DFT results

tetragonal RbBaSb (P4/nmm) by MGGAC -> electron effective mass 1.01 electron masses
monoclinic CsSnH2Br (Cm) by DFT-PBEsol -> electron effective mass 0.52 electron masses
rhombohedral CdHg2Zn2Te5 (R3m) by DFT-r2SCAN -> electron effective mass 0.04 electron masses
As2ZrO5 (Cmc21) by DFT-r2SCAN -> electron effective mass 1.02 electron masses
tetragonal Mg4ZnSe5 (I4/m) by EV93 -> electron effective mass 0.32 electron masses
Ga2SSe2 (Cc) by DFT-PBEsol -> electron effective mass 0.17 electron masses
tetragonal Na2Cd2F4BrCl (I4mm) by DFT-r2SCAN -> electron effective mass 0.42 electron masses
tetragonal Cs3RbS2 (P-4m2) by DFT-PBEsol -> electron effective mass 0.34 electron masses
monoclinic MgZnCdSeTe2 (C2) by MVS -> electron effective mass 0.20 electron masses
monoclinic Sc2C3N6 (C2/m) by DFT-PBEsol -> electron effective mass 0.81 electron masses
monoclinic AgPbCl3 (Pm) by mBJ -> electron effective mass 1.07 electron masses
monoclinic lithium metathiogermanate (Cc) by DFT-r2SCAN -> electron effective mass 1.25 electron masses
rhombohedral CaAgSeCl (R-3m) by r2SCAN+D3(BJ) -> electron effective mass 0.38 electron masses
Sc2SnO5 (Cmc21) by r2SCAN+rVV10 -> electron effective mass 0.50 electron masses
Sc2MgO4 (R3m) by DFT (LDA) -> electron effective mass 0.78 electron masses
rhombohedral Cs2SnHgBr6 (R-3) by SCAN (remark: doubtful) -> electron effective mass 0.20 electron masses